Computed values

compound & symmetry & method & result \\
\hline
WMo2Mn & F-43m & HSE06 & lowest optical phonon at the zone centre (negative if imaginary) 141.3 cm⁻¹ \\
Ca2CdAs2 & Cmc21 & r2SCAN & static dielectric constant 17.1 \\
TiTaWAg & P4mm & vdW-DF2 & volume 18.4 Å³/atom \\
Rb3KSe2 & P-4m2 & r2SCAN & mean electron effective mass 0.33 m_e \\